Computed values

At the SCAN level, Ga substituting for Si in GeSiC2 (R3m) (1 in 7) (remark: doubtful: it includes the strain energy of another functional's geometry) shows a substitution energy of 0.8 eV. Experiment gives ZrO2 (tetragonal, P42/nmc) a smallest direct gap of 5.87 eV (film, nanostructure, 5 nm layers in Al2O3 nanolaminate, Al2O3 absorption subtracted, optical transmission and reflection). At the HSE06@PBE level, the (100) surface of ZrO2 (P42/nmc) (9.0 Å film) shows a calculated direct band gap of 4.979 eV. When CuI (F-43m) is measured, the electron affinity is 3 eV. At the DFT (r2SCAN) level, a 2D slab of trigonal CuI (P3m1) (1 monolayer) shows a CBM depth below vacuum of 2.4 eV. At the HSE06@PBE level, a (101̄0)-oriented slab of ZnO (roughly 11 angstroms thick) shows a calculated energy band gap of 2.5 eV. At the DFT-PBEsol level, CaMgCr4O8 (F-43m) (remark: not the ground state) shows a magnetic moment per atom of 0.9 μ_B/atom. According to DFT-PBEsol, a 2D slab of PdTa₂S₆ has a lattice parameter a of 3.234 Å, a b-axis lattice constant of 18.01 Å, a ⟨dNN⟩ of 2.391 Å, a z_max − z_min of the atomic positions of 3.650 Å and an average bond length from Ta to its 7 closest atoms of 2.489 Å. According to DFT (LDA), a 2D slab of rhombohedral BiSbSeTe₂ (R3m) (1 monolayer) has a calculated direct band gap of 1.227 eV. At the DFT-PBEsol level, the (11-20) surface of BaSrF2I2 (R-3m) (4.3 Å film) shows a valence band maximum below the vacuum level of 5.8 eV. When Nb2O5 (phase not stated) is measured, the ionisation energy is 7.79 eV. According to DFT (r2SCAN), the (010) orthorhombic Nb₂O₅ surface (Pmmn) (thickness t = 12.9 Å) has a valence band maximum below the vacuum level of 6.1 eV. At the DFT-PBE level, a substitutional Ge impurity at the Sb site in monoclinic Al₄PAs₂Sb (Pm) (1 out of 4) (remark: doubtful: it includes the strain energy of another functional's geometry) shows a substitution energy of 0.7 eV. According to DFT-PBE, a neutral Bi antisite on the Te site (site 6 of 7) in trigonal GeBiSb₃Te₇ (P3m1) (36-atom cell, μi = μi(pure element)) (remark: doubtful: it includes the strain energy of another functional's geometry) has an energy of formation of 1.2 eV. At the PET-OMat-S+D3(BJ) (machine-learned potential) level, Al2NP (R3m) shows an average volume per atom of 15 Å3/atom.